Computed values

Task: estimate the LAK ΔSCF on r2SCAN geometries result for an In atom (with a share of the trapped electrons; neighbours O at 2.09, 2.20, 2.20 and 2.33 Å; nearest metal In at 2.75 Å; 2.15 Å from the defect) at an O vacancy holding one H (charge -1; as H on metal; the missing O was bonded to 3 In; nearest metals In at 1.7 Å, In at 2.1 Å, In at 2.3 Å, Ga at 3.0 Å and Zn at 3.1 Å) in a-In–Ga–Zn–O with cation ratio In:Ga:Zn = 4:2:3 (remark: not checked against measurements; a learned potential made the glass; it may ionize in a larger cell; metals trap two of the electrons, and in HSE06 such forms are almost never as stable as charge +1; without the cell's charged background, about 0.2 eV higher per unit of positive charge).
Answer: In 3d XPS binding energy shift vs. the mean over In atoms in the defect-free film -0.42 eV

Task: estimate the RPBE//rev-vdW-DF2 result for the bond scission of adsorbed HCN that gives CH* and N* on copper (111).
Answer: saddle-point energy with respect to the gaseous reactant 2.73 eV

Q: What does RPBE//rev-vdW-DF2 give for the reaction SiHN(CH3)2* → SiN(CH3)2* + H* on Si-terminated CoSi2(111)?
A: The activation energy from the adsorbed reactant is 0.75 eV.

Q: What does detailed balance with unit sticking on optB88-vdW//rev-vdW-DF2 give for HI adsorbed on Si-terminated ZrSi2(021) (axes c < a < b) (remark: the same calculation in rev-vdW-DF2 missed its lab check on binding energies)?
A: The log10 of the thermal desorption rate constant k_des in s⁻¹ at 200 °C is 10.0, the log10 of the thermal desorption rate constant k_des in s⁻¹ at 300 °C is 10.8 and the log10 of the thermal desorption rate constant k_des in s⁻¹ at 400 °C is 11.4.

Q: What does transition-state theory on r2SCAN+rVV10 give for the reaction TiCl4 → TiCl4* (between the inhibitors) at a full inhibitor layer of bis(dimethylamino)dimethylsilane (bound by SiMe2(NMe2)2 → SiC6H17N2* + ½ H2; 1.9 per nm²) on clean (0001) facet of Ru (surface cell area 1.57 nm², p = 10 Pa) (remark: not checked against measurements; from a constrained structure, not a true saddle; other bonds change too; the adsorbed precursor is ionized, so this holds only at about one per cell; the inhibitors move aside, over an unknown barrier; the top may be a constrained point on the way into the layer; with estimated vibrations)?
A: The base-10 logarithm of the per-site net rate in s⁻¹ at 150 °C, assuming no competing reactions is 4.3, the base-10 logarithm of the per-site net rate in s⁻¹ at 250 °C, assuming no competing reactions is 4.2 and the base-10 logarithm of the per-site net rate in s⁻¹ at 350 °C, assuming no competing reactions is 4.2.

Q: What does LDA + Kubo-Greenwood on PBEsol geometries give for randomly distributed N interstitials in Mo in Im3̄m (N_defects/N_sites = 6.0/100, static ions, directional average) (remark: not checked against measurements)?
A: The residual electrical resistivity is 34.2 μΩ cm and the concentration-normalised residual resistivity of the defects is 5.7 μΩ cm per % of sites.

Q: What does r2SCAN on HSE06 geometries give for F on O's site next to interstitial H in monoclinic HfO2 in P21/c (charge -1, spin 1/2, on the O site with 3 Hf at a mean 2.08 Å, about C1 symmetry, nucleus: O with 3 Hf at 2.01 to 2.11 Å, 3.53 Å from the atom with the most spin) (remark: this charge is never the stable one)?
A: The quadrupolar coupling constant χ of oxygen-17 is 0.85 MHz and the net spin within the atom's Voronoi cell is 0.055 electrons.

Q: What does PBEsol + defect scattering theory give for Ca substituting for Al in an off-center position in Al₄Ca in I4/mmm (Al 4e site) (remark: not checked against measurements; may depend on the cell's size)?
A: The orientationally averaged specific residual resistivity (dilute limit) is 38.2 μΩ cm per at.%.

Task: estimate the ωB97M-V//ωB97X-D3(BJ) result for gaseous SbOCl (name: chlorooxoantimony).
Answer: GS spin multiplicity 1

Task: estimate the r2SCAN-D4//ωB97X-D3(BJ) result for the gas-phase dissociative electron attachment e⁻ + InH(OMe)2 → InH(OMe)⁻ + OCH3 (remark: not checked against measurements).
Answer: Eth (thermochemical, 0 K) 1.12 eV

Q: What does optB88-vdW//r2SCAN+rVV10 give for the reaction O-H* + Ru(EtCp)2 → O-Ru(EtCp)* + EtCpH (Ru(EtCp)2 = bis(ethylcyclopentadienyl)ruthenium) at a full inhibitor layer of acetylacetone (enol) (bound by Hacac + OH* → C5H7O2* + H2O; 3.0 per nm²), less one molecule per cell, on hydroxylated ZrO₂(1̄11) in the monoclinic phase, with 4.5 bridging OH/nm² (lateral cell area: 1.33 nm²) (remark: not checked against measurements; the reference layer relaxed to a lower form)?
A: The ΔE_rxn (separated reactants → adsorbed products) is 0.69 eV and the reaction energy including product desorption, relative to the separated reactants is 1.10 eV.

Q: What does binary-encounter-Bethe (BEB) theory on Hartree-Fock orbitals with an ωB97M-V threshold give for gaseous SnMe3(NC4H8) (name: trimethyl(pyrrolidino)tin) (remark: not checked against measurements)?
A: The total ionization cross section at an incident electron energy of 8 eV is 0.0925 Å², the total ionization cross section at an incident electron energy of 10 eV is 0.540 Å², the total ionization cross section at an incident electron energy of 12 eV is 1.28 Å², the total ionization cross section at an incident electron energy of 15 eV is 3.44 Å², the total ionization cross section at an incident electron energy of 20 eV is 9.09 Å² and the total ionization cross section at an incident electron energy of 30 eV is 17.2 Å².

Q: What does B2GP-PLYP-D3(BJ)//ωB97X-D3(BJ) give for the Ru(CO)₄⁻ + C₂H₄ channel of dissociative attachment to Ru(C₂H₄)(CO)₄ in the gas phase (remark: not checked against measurements)?
A: The Eth (thermochemical, 0 K) is -0.71 eV.

Q: What does rev-vdW-DF2 give for Cu self-diffusion along the coherent interface of Cu(111) with two sheets of h-BN (lattices matched 1:1 by surface cells, in-plane rotation 0°, BN lattice strained to fit by 0.7% and 0.7%) (remark: the same calculation in r2SCAN missed its lab check; an idealized interface)?
A: The V_Cu migration barrier along [1̄01] is 0.54 eV, the V_Cu migration barrier along [12̄1] is 0.54 eV, the activation energy for Cu self-interstitial migration along [1̄01] is 0.14 eV and the activation energy for Cu self-interstitial migration along [12̄1] is 0.14 eV.

Q: What does r²SCAN give for Mg-doped polar orthorhombic Hf₀.₅Zr₀.₅O₂ (Pca2₁) with Mg on 3.12% of cation sites and charge-compensating vacancies on 1.56% of O sites (σ = 0, single SQS configuration, Zr₁₆Hf₁₅MgO₆₃) (remark: not checked against measurements)?
A: The calculated band gap (counting any defect levels) is 4.17 eV.

Q: What does LC-ωPBE-D3(BJ)/SMD//B3LYP-D4 give for the aqueous cleavage of the B-O bond of [B(OH)F2-OSiH3]⁻ (a cluster model of borosilicate glass) by HF with H3O⁺ (3 further explicit waters, etchant at 1 mol/L, its parts already together, dissociative path) (remark: this method missed its lab check)?
A: The G(reactant complex) − G(separated reactants) at 25 °C is 0.0 kJ mol⁻¹, the Gibbs energy of the first transition state relative to the separated reactants (B-O breaks and 2 H transfers, 25 °C) is 51.2 kJ/mol, the ΔG of INT relative to isolated reactants at 25 °C (bond broken, vacated site empty) is 45.7 kJ mol⁻¹ and the G(product complex) − G(separated reactants) at 25 °C is -12.5 kJ mol⁻¹.

Q: What does GGA-PBEsol give for the band of the O-H stretch of OH bonded to Al (one mode per cell) at the reacting site before the step O-H* + SiMe3(NMe2) → O-SiMe3* + HNMe2 on amorphous Al₂O₃ with a surface OH density of 7.2 nm⁻² (lateral cell size 1.1 nm²) (remark: one small patch, and a learned potential made the glass)?
A: The mean bond length ⟨r⟩ of the stretching bonds is 0.966 angstrom.

Task: estimate the transition-state theory on rev-vdW-DF2//r2SCAN+rVV10 result for the reaction [S]* + Ru(tmm)(CO)3 → [S]Ru(tmm)(CO)2* + CO (Ru(tmm)(CO)3 = tricarbonyl(trimethylenemethane)ruthenium) at a full inhibitor layer of butanethiol (bound by BuSH → C4H9* + S* + ½ H2; 2.7 per nm²), less one molecule per cell, on clean (110) facet of W (surface cell area 1.48 nm², p = 10 Pa) (remark: not checked against measurements; a lower path may exist; an upper limit; assumes that the by-product leaves freely; from a constrained structure, not a true saddle; other bonds change too; the final products' energy is unknown; the top may be a constrained point on the way into the layer; with estimated vibrations).
Answer: base-10 logarithm of the per-site net rate in s⁻¹ at 150 °C, assuming no competing reactions -24.4, base-10 logarithm of the per-site net rate in s⁻¹ at 250 °C, assuming no competing reactions -17.1 and base-10 logarithm of the per-site net rate in s⁻¹ at 350 °C, assuming no competing reactions -12.2

Task: estimate the r2SCAN+rVV10 result for wurtzite AlN with Dy on 16.7% of the cation sites (stress-free, one quasi-random Al40Dy8N48 cell, uniform polarization reversal through the layered hexagonal structure) (remark: 4f levels left out).
Answer: transition-state volume per cation 21.94 Å^3, lattice parameter ratio c/a of the transition-state structure 1.293 and calculated band gap (at the transition state) 2.39 eV

Q: What does ωB97M-V//r2SCAN+rVV10 give for the reaction N-SiH3* + H → N-SiH2* + H2 (hydrogen abstraction by a radical; following N-H* + SiH3(NiPr2) → N-SiH3* + HNiPr2; the grafted Si is bonded to one NH of the surface) on β-Si₃N₄(0001), surface coverage 6.0 NH₂ nm⁻² and 6.0 NH nm⁻² (1.50 nm² slab cell) (remark: not checked against measurements)?
A: The E_rxn (separated products vs. separated reactants) is -0.55 eV, the pre-desorption reaction energy, from separated reactants to adsorbed products is -0.60 eV and the desorption energy of the gaseous product is 0.05 eV.

Q: What does harmonic transition-state theory on rev-vdW-DF2 give for the bond-breaking step that turns adsorbed AlH₃Cl into adsorbed AlH₃ plus chlorine adatom on Al/Ir-terminated IrAl(110) (remark: this method missed its lab check on barriers; a bond is so stretched that an adsorbate may be little more than its pieces)?
A: The log10 of the forward rate coefficient in s⁻¹ at 200 °C is 5.4, the log10 of the forward rate coefficient in s⁻¹ at 300 °C is 6.7, the log10 of the forward rate coefficient in s⁻¹ at 400 °C is 7.6 and the log10 of the reverse rate constant in s⁻¹ at 300 °C, per site at unit coverages is 9.8.

Task: estimate the HSE06 on r2SCAN geometries result for a Zn atom (bonded to 4 O at 1.98 to 2.05 Å) in a-In–Ga–Zn–O with cation ratio In:Ga:Zn = 1:1:4 (defect-free quenched configuration #3) (remark: such values missed their lab check; a learned potential made the glass).
Answer: ⁶⁷Zn NQCC (C_Q) 13.2 MHz

Task: estimate the r2SCAN+rVV10 result for Gd-Ta co-doped m-ZrO₂ (P21/c), 3.12 cat% Gd and 3.12 cat% Ta (σ = 0, single SQS configuration, Zr₃₀GdTaO₆₄).
Answer: density (ρ) 6.060 g/cm3 and effective IR-active phonon frequency 345 cm⁻¹

Task: estimate the r2SCAN+rVV10 result for the Ir_2 cluster on α-cristobalite SiO₂(101) (4.9 Si-H/nm²) (most stable structure found, including reactions with the surface) (remark: this method missed its lab check; may include a change of the surface itself; it reacts with the surface, and a lower structure may well be missing).
Answer: energy released per atom when isolated adatoms aggregate into the cluster (positive if exothermic) 1.13 eV

Task: estimate the HSE06 on r2SCAN geometries result for substitutional Ca solute on the Zn site at the (0001) deformation fault (I2) in ZnO in P6₃mc (charge state 0) (remark: not checked against measurements).
Answer: segregation energy at the site closest to the fault plane (negative = bound) 0.013 eV and segregation energy at the lowest-energy site near the fault (negative = bound) -0.015 eV

Task: estimate the B2GP-PLYP-D3(BJ)//ωB97X-D3(BJ) result for the gas-phase dissociative electron attachment e⁻ + SiBrI3 → SiI3⁻ + Br (remark: not checked against measurements).
Answer: Eth (thermochemical, 0 K) 0.37 eV

Task: estimate the r2SCAN+rVV10 result for the reaction Al-O + HF → Al-F + H-O of one molecule with one Al-O bond in Al₂SiO₅ in the amorphous state (at one 1.8 Å bond picked as typical, with the attacked Al bonded to 4 O, and the leaving O to 1 Si and 2 Al at angles of 92° and 138° to the bond, in the product) (remark: a learned potential made the glass).
Answer: q_Bader(attacked Al) 2.50 e, q_Bader(leaving O) -1.54 e, QTAIM charge of the molecule's F atom -0.88 e and atoms-in-molecules (AIM) net charge of the transferred hydrogen 0.67 e

Q: What does transition-state theory on CCSD(T)//PBE0-D3(BJ) give for the gas-phase reaction GeEt4 + H2O → GeEt3(OH) + C2H6 (remark: not checked against measurements; the barrier from the reactants' complex may be much higher)?
A: The lg(k′/s⁻¹) at 200 °C and 100 Pa coreactant partial pressure, pseudo-first-order is -21.9, the lg(k′/s⁻¹) at 300 °C and 100 Pa coreactant partial pressure, pseudo-first-order is -17.5 and the lg(k′/s⁻¹) at 400 °C and 100 Pa coreactant partial pressure, pseudo-first-order is -14.4.

Task: estimate the PBEsol + Kubo-Greenwood result for randomly distributed substitutional Cl on N sites in HfN in Fm3̄m (c = 2.9/100 per lattice site, or 6% relative to N sites only, static ions, directional average) (remark: not checked against measurements).
Answer: residual electrical resistivity 15.2 μΩ cm and concentration-normalised residual resistivity of the defects 5.3 μΩ cm per % of sites

Q: What does r2SCAN + spin-orbit coupling + Boltzmann transport with a constant mean free path give for Heusler ScNi2Sn in Fm-3m (r2SCAN structure) (remark: not checked against measurements)?
A: The transverse orbital magnetoresistance Δρ/ρ at Bλ = 100 T nm (averaged over three axes) is 1.3 %, the transverse orbital magnetoresistance Δρ/ρ at Bλ = 1000 T nm (averaged over three axes) is 34 %, the longitudinal orbital magnetoresistance Δρ/ρ at Bℓ = 100 T nm, averaged over three axes is 0.75 % and the longitudinal orbital magnetoresistance Δρ/ρ at Bℓ = 1000 T nm, averaged over three axes is 15 %.

Task: estimate the PBE0-D3(BJ)//ωB97X-D3(BJ) result for gaseous GaMe2(vinyl) (name: dimethyl(vinyl)gallium) (remark: not checked against measurements; the ion is at best metastable).
Answer: adiabatic electron affinity (EA_a) 0.02 eV and anion vertical detachment energy 0.73 eV

Q: What does optB88-vdW//rev-vdW-DF2 give for NbF₅ on the Si-terminated (101̄2) surface of NbSi₂ (remark: the same calculation in rev-vdW-DF2 missed its lab check on binding energies)?
A: The Gibbs free energy change on adsorption (harmonic) at 200 °C and 10 Pa is 0.57 eV, the Gibbs free energy change on adsorption (harmonic) at 300 °C and 10 Pa is 0.84 eV and the Gibbs free energy change on adsorption (harmonic) at 400 °C and 10 Pa is 1.11 eV.